{"formula": "Ti₃VSi₈", "sg": "C2", "case": "Ga_Si (site 5 of 6), substituted fraction x = 1/24", "xc": "rev-vdW-DF2", "remark": "doubtful: it includes the strain energy of another functional's geometry", "substitution energy E_sub [eV]": -0.10}
{"formula": "Mo₂Ga₂C", "sg": "P6₃/mmc", "case": "Ni_Ga, substituted fraction x = 1/16", "xc": "HSE06", "substitution energy E_sub [eV]": 1.75}